Q: What does r²SCAN+rVV10 give for AcGaO₃ [No. 221]?
A: The formation energy is -3.05 eV per atom.

Task: estimate the r2SCAN result for TaMnPt₂ [No. 139].
Answer: magnetic moment 0.00 μB per atom

Task: estimate the r2SCAN result for Ta₂B [No. 140].
Answer: formation energy -0.59 eV per atom

Q: What does r²SCAN+U give for Nd₈AlCr₇O₂₄ [No. 2] (remark: 4f moments left out)?
A: The largest atomic moment is 2.38 μB, the magnetisation is 0.08 T and the lead of parallel spins over the best other order is -43 meV per magnetic atom.

Q: What does r2SCAN give for Y₃Fe₂Si₃ [No. 63]?
A: The elongation of the equilibrium shape is 1.17, the flatness of the equilibrium shape is 1.239, the share of the equilibrium shape on its main form of face is 23 %, the mean surface energy of the equilibrium shape is 1.37 J/m², the formation energy of a 5 nm particle is -0.428 eV per atom and the sphericity of the equilibrium shape is 0.93.

Task: estimate the r²SCAN0 result for Ba7HoAl16O32 [P1].
Answer: density 4.23 g/cm³ and energy above competing phases 50 meV/atom

Q: What does r²SCAN+U+rVV10 give for trirutile-type NiSb₂O₆?
A: The shear modulus is 102 GPa and the Young's modulus is 263 GPa.

Task: estimate the LDA result for the (101̄1) surface plane of ZrTi₂ [No. 191].
Answer: surface energy 2.08 J/m²

Task: estimate the r²SCAN+U result for Ni2FeSbO6 [R3].
Answer: bulk modulus 199 GPa

Task: estimate the r²SCAN+rVV10 result for Aurivillius-phase CaBi₂Ta₂O₉ [No. 36].
Answer: formation energy -2.67 eV per atom

Task: estimate the r2SCAN result for Ca7Ge3O2 [Cmmm].
Answer: volume 21.5 Å³ per atom

Task: estimate the the study of adsorption in HSE06 (starting from r²SCAN+rVV10's structures) result for the (001) surface plane of AgCuSnTe₃ [No. 11] (remark: at this coverage).
Answer: adsorption energy of COOH by HSE06 0.01 eV

Task: estimate the DD-RSH-CAM result for MgSnAsP [No. 24].
Answer: calculated band gap by DD-RSH-CAM 2.05 eV

Q: What does r²SCAN+rVV10 give for BePbP₂ [No. 122]?
A: The magnetic moment is 0.00 μB per atom.

Task: estimate the DD-r²SCANH with spin-orbit coupling result for CdBeS₂ [No. 122].
Answer: excess of the least direct gap over the band gap by DD-r2SCANH 0.00 eV

Task: estimate the r²SCAN+rVV10 result for the (101) surface plane of Sc₃AsTe [No. 11].
Answer: work function 3.19 eV

Task: estimate the r2SCAN result for Ti₃Re₂Au [No. 123].
Answer: density 12.64 g/cm³, energy above competing phases -10 meV/atom, cohesive energy 5.93 eV/atom and states at Fermi level 0.58 per eV per atom

Task: estimate the the study of a defect in DD-RSH-CAM (with r²SCAN+rVV10's lattice and size correction) result for a Mg vacancy (V_Mg) in MgAl₂Se₂S₂ [No. 166].
Answer: defect's donor level by DD-RSH-CAM, below the conduction-band bottom 2.85 eV, defect's acceptor level by DD-RSH-CAM, above the valence-band top 1.97 eV and defect's deepest level by DD-RSH-CAM, from the nearer band edge 1.97 eV

Task: estimate the r2SCAN result for interstitial O (Oᵢ) in Sr₄Pd₅Zn₃ [No. 187].
Answer: binding energy of one added O atom 3.30 eV, volume that one added O atom takes up 9.6 Å³ and change of the cell's net moment with one O atom added 0.00 μB

Task: estimate the r²SCAN+U result for Mn₆Au(P₃O₁₀)(P₂O₇)₂ [No. 11].
Answer: magnetic moment 0.00 μB per atom

Q: What does RPBE give for Ca3Ag2Al7 [R-3m]?
A: The adsorption energy of N by RPBE is -0.90 eV.

Task: estimate the r2SCAN result for the (110) surface plane of LiPd₂Ag₃ [No. 65].
Answer: work function 3.72 eV

Task: estimate the r²SCAN+rVV10 result for Ag₂HgSiS₄ [No. 31].
Answer: shear modulus 14 GPa and Young's modulus 40 GPa

Task: estimate the the study of a defect (r²SCAN+rVV10, against HSE06's band edges) result for interstitial N (Nᵢ) in Al₂BiP [No. 122].
Answer: defect's formation energy in mid-gap, under the growth that favours it 4.01 eV and interstitial's formation energy in mid-gap, from its element 0.66 eV